Task: estimate the MACE-MPA-0+D3(BJ) (machine-learned potential) result for AcCs2LaS3Te [Pm].
Answer: bulk modulus B0 33 GPa

Task: estimate the DFT (PBEsol) result for Cu3Ni2 [C2/m] (on the lattice of Mo3Ni2).
Answer: nearest-neighbor distance averaged over all atoms 2.534 Å and average Cu-site bond length (first coordination sphere) 2.738 Å

Q: What does DFT (PBEsol) give for Ga3In4P7 [R3m] (remark: without LO-TO splitting)?
A: The ω_max(Γ) is 371 cm^-1.

Q: What does r2SCAN meta-GGA give for AlCdGaNa2Te8Zn3 [P1]?
A: The bulk modulus B0 is 37 GPa.

Q: What does DFT (PBEsol) give for CaCl2-type ruthenium dioxide?
A: The DOS within ~0.4 eV of EF is 0.683 states/eV per atom and the maximum zone-centre vibrational frequency of the computational cell is 715.2 cm^-1.

Q: What does r2SCAN meta-GGA give for Ge2S6Sn [C2/c]?
A: The frequency of the lowest Γ-point optical mode (negative values denote imaginary frequencies) is 40.71 cm^-1, the relative permittivity εr (electronic contribution, averaged over directions) is 5.518 and the orientationally averaged refractive index in the long-wavelength limit is 2.349.

Task: estimate the r2SCAN meta-GGA result for C2HfTa2V [Pm].
Answer: mean distance between the hafnium site and the 3 closest atoms 2.272 Å

Q: What does DFT-LDA give for Ag3Al5 [Cmm2]?
A: The calculated band gap Eg is 0.00 eV.

Q: What does r2SCAN meta-GGA give for Sc2InBN4 [Pm] (remark: without LO-TO splitting)?
A: The ω_max(Γ) is 1124 cm^-1.

Q: What does r2SCAN meta-GGA give for Bi3Cs3SSe3Te2 [Cm]?
A: The average distance from Cs to its 6 nearest neighbors is 3.670 Å.

Q: What does r2SCAN meta-GGA give for Co2Ge2Ni [P3m1]?
A: The resistivity ρ at 300 K is 18.6 μΩ·cm.

Q: What does DFT (PBEsol) give for Au3Cu5 [Cmmm] (-1.2% biaxial strain in the (001) plane) (remark: without LO-TO splitting)?
A: The ω_max(Γ) is 220 cm^-1.